{"formula": "orthorhombic LiCuHgI4", "sg": "P222", "xc": "DFT (PBE)", "density [g/cm³]": 5.035, "mean distance to the nearest neighbour [Å]": 2.694, "lattice constant a [Å]": 6.296, "lattice constant b [Å]": 6.373, "lattice constant c [Å]": 6.400, "mean distance from Cu to its 4 nearest neighbours [Å]": 2.636}
{"formula": "Co4Cu7Si", "sg": "P-43m", "xc": "DFT (PBE)", "density [g/cm³]": 7.115, "mean distance to the nearest neighbour [Å]": 2.345, "lattice constant a [Å]": 5.489, "mean distance from Si to its 4 nearest neighbours [Å]": 2.279, "mean distance from Cu to its 4 nearest neighbours [Å]": 2.392}
{"formula": "trigonal B6N3As2P", "sg": "P31m", "xc": "DFT-LDA", "density [g/cm³]": 4.351, "mean distance to the nearest neighbour [Å]": 1.699, "lattice constant a [Å]": 5.070, "lattice constant c [Å]": 4.932, "mean distance from P to its 4 nearest neighbours [Å]": 1.873, "mean distance from As to its 4 nearest neighbours [Å]": 1.954}
{"formula": "monoclinic SnGe2O6", "sg": "C2/c", "xc": "r2SCAN meta-GGA", "density [g/cm³]": 4.981, "mean distance to the nearest neighbour [Å]": 1.773, "lattice constant a [Å]": 9.998, "lattice constant b [Å]": 9.079, "lattice constant c [Å]": 5.614, "β of the conventional cell [°]": 109.6}